Calculated properties

Q: What does r2SCAN give for Ag2 Br3 Cl2 Cs3 (I4/mmm)?
A: The hole mass (harmonic mean over directions) is 1.420 m_e.